Calculations on TaV4Sb4 [I4/m] with r²SCAN yield a magnetic moment of 0.00 μB/atom.